Computed values

compound  space group  system  functional  isotropic surface stress f (tensile positive) [N/m]
C15 GdIr2  -  (100)-oriented surface, terminated by a half layer of Gd, with 2 Ir beneath  r²SCAN  1.8
Sc2Pd2In  P4/mbm  (110)-oriented surface, terminated by a half layer of In, with Sc beneath  r²SCAN  1.2
PuSbTe  P4/nmm  (101)-oriented surface, Te-terminated, with Sb beneath  r2SCAN+rVV10  1.1
AgAl5Se8  P-42m  (001)-oriented surface, terminated by a half layer of Ag, with 2 Se beneath  r2SCAN+rVV10  0.0